reactant complex of the gas-phase ligand exchange Mo(CH2CHCH2)Cp(CO)2 + AlCl3 → Mo(CH2CHCH2)Cl(CO)2 + AlCpCl2, singlet spin state by ωB97X-D3(BJ) => Mo-C bond length (bond that breaks during the reaction) 2.30 Å, Mo–C Mayer BO (bond cleaved in the reaction) 2.02, Al-Cl bond length (bond that breaks during the reaction) 2.12 Å, Al–Cl Mayer BO (bond cleaved in the reaction) 1.09, r_Mo–Cl (bond formed during the reaction) 4.44 Å, Mayer bond order (MBO) of the Mo–Cl bond created during the reaction 0.02
gas-phase reaction MoH2Cp2 + Si(OH)(NH2)3 → MoH2(OSi(NH2)3)Cp + CpH, second reactant: a molecular model of a silanol on nitride; surface modeled: silicon nitride by ωB97X-D3(BJ) => length of the reacting Mo–C bond in the first reactant 2.22 Å, Mayer bond order (MBO) of the reactive Mo–C bond in the first reactant 2.41, Hirshfeld charge of Mo in the first reactant 0.35 e, H–O bond length (reacting bond, second reactant) 0.96 Å, MBO of the reacting H–O bond in reactant 2 0.94